Calculated properties

## Ta [Im-3m], in shear on (112) along [11-1], other stresses relaxed
r²SCAN results
shortest Ta-Ta distance (among the unstrained crystal's neighbours, at the first peak of stress): 2.84 Å
longest Ta-Ta distance (among the unstrained crystal's neighbours, at the first peak of stress): 3.39 Å